## Li2MoO4 in Fd-3m
LDA+U results
calculated direct gap E_g,dir: 3.994 eV

## monoclinic C7H4Cl2O in P21, No. 4, under 2 GPa pressure
rVV10 results
calculated direct gap E_g,dir: 2.275 eV

## NaYIn2I6 in R3
HSE06 results
calculated direct gap E_g,dir: 3.590 eV
harmonic average of the effective mass of holes over crystal directions: 1.609 m_e

## monoclinic Bi2AsS2 in C2/m, No. 12
PBEsol results
remark: doubtful: the gap is so narrow that the bands may be crossed or inverted
calculated direct gap E_g,dir: 0.167 eV

## fcc Ar in Fm-3m, No. 225, under 2 GPa pressure
HSE06+D3 results
calculated direct gap E_g,dir: 10.61 eV
experiment: Ar (fcc, Fm-3m) at ambient pressure: band gap 14.2 eV

## trigonal Sn2ZrHf2Se10 in P-3m1, No. 164
r²SCANh results
calculated direct gap E_g,dir: 1.879 eV

## rhombohedral NbTaLi2O6 in R3, No. 146
r2SCAN results
calculated direct gap E_g,dir: 4.111 eV

## SnC2N2Se2 in P-1
rev-vdW-DF2 results
calculated direct gap E_g,dir: 2.143 eV

## triclinic BaSi7P10 in P1, No. 1, +1.6% isotropic strain within the (001) plane
PBEsol results
calculated direct gap E_g,dir: 0.697 eV

## MgCd2Zn3S6 in P3m1
SCAN0 results
calculated direct gap E_g,dir: 3.468 eV

## monoclinic C4H8Cl2N8Zn in P21/c, No. 14, under 1.5 GPa pressure
LDA results
calculated direct gap E_g,dir: 4.352 eV

## triclinic C28F14S2 in P-1, No. 2
DD-RSH-CAM results
calculated direct gap E_g,dir: 3.515 eV

## rhombohedral HgPbS2 in R-3m, No. 166, under 1.5 GPa pressure
revTPSS results
calculated direct gap E_g,dir: 0.917 eV

## triclinic C2H7N3O2 in P-1, No. 2, under 1 GPa pressure
rVV10 results
calculated direct gap E_g,dir: 3.454 eV

## tetragonal ZrSrN2 in I-42d, No. 122
HSE06 results
calculated direct gap E_g,dir: 3.401 eV

## monoclinic InAuGeSe2S2 in C2, No. 5
PBEsol0 results
calculated direct gap E_g,dir: 2.317 eV

## trigonal Al2BiLaO6 in P-3m1, No. 164
WC results
calculated direct gap E_g,dir: 2.467 eV

## triclinic C20H10N4O2 in P-1, No. 2
TPSSh results
calculated direct gap E_g,dir: 1.769 eV

## triclinic Pb2ZnMg3S4Se2 in P1, No. 1, +1.5% isotropic strain within the (001) plane
TPSSh results
calculated direct gap E_g,dir: 2.797 eV

## cubic TiSnBa2O6 in Fm-3m, No. 225
HSE06 results
calculated direct gap E_g,dir: 4.500 eV

## tetragonal SnZrSr2O6 in P4/mmm, No. 123
evGW0@r²SCAN results
calculated direct gap E_g,dir: 5.327 eV
optical transition energy (median): 11.05 eV

## rhombohedral ZnPb3Se4 in R-3m, No. 166
HSE06 results
calculated direct gap E_g,dir: 0.662 eV

## MgCdSSe in R3m, +1.5% uniaxial strain along [0001], other dimensions held
DD-r²SCANH results
calculated direct gap E_g,dir: 2.809 eV

## SnBiSbTe4 in P21/m
r²SCAN+rVV10 results
calculated direct gap E_g,dir: 0.537 eV

## tetragonal InCs2F5 in P4/mmm, No. 123, +0.75% isotropic strain within the (001) plane
GAM results
calculated direct gap E_g,dir: 5.061 eV

## Bi2Si3O9 in P63/m, -1.2% uniaxial strain along [1-100]
r2SCAN results
calculated direct gap E_g,dir: 4.187 eV

## triclinic C8H9IN2O3 in P-1, No. 2
r²SCAN+D4 results
calculated direct gap E_g,dir: 3.515 eV

## Tl2SnCl6 in Fm-3m, +1.5% biaxial strain in the (001) plane
WC results
calculated direct gap E_g,dir: 2.276 eV

## hexagonal WSi2 in P6222, No. 180, +0.8% [1-100] uniaxial strain
HSE06 results
calculated direct gap E_g,dir: 1.117 eV

## rhombohedral AgI3 in R-3m, No. 166, under 4.5 GPa pressure
GFN1-xTB (tight binding) results
calculated direct gap E_g,dir: 0.180 eV

## hexagonal Xe in P63/mmc, No. 194, under 4 GPa pressure
HSE06+D3 results
calculated direct gap E_g,dir: 7.690 eV
relative enthalpy ΔH vs. the face-centered cubic structure: -0.16 meV/atom
experiment: Xe (solid, Fm-3m) at ambient pressure: band gap 9.33 eV

## orthorhombic SiS2, -4.5% isotropic strain within the (010) plane
LDA results
calculated direct gap E_g,dir: 3.114 eV